PBEsol predicts that zircon-type scandium vanadate has an average lattice thermal conductivity at 300 K of 3.586 W/mK, a phonon thermal conductivity perpendicular to the c-axis at 300 K of 3.660 W/mK, a phonon thermal conductivity along the c-axis at 300 K of 3.438 W/mK and an orientation-averaged phonon thermal conductivity at 300 K for isotopically pure material of 3.589 W/mK.

r2SCAN+SOC gives RuPtAl2 [P4/mmm] a density of states within about 0.2 eV of the Fermi energy of 0.149 states/eV per atom.